First-principles data

formula, system, theory, remark, quadrupole coupling C_Q of ⁶⁷Zn [MHz]
amorphous InGaZnO4 (cooled at 270 K/ps), "Zn atom (bonded to 5 O at 1.94 to 2.46 Å), defect-free, quenched sample 2", LAK on r2SCAN geometries, such values missed their lab check; a learned potential made the glass, -22.2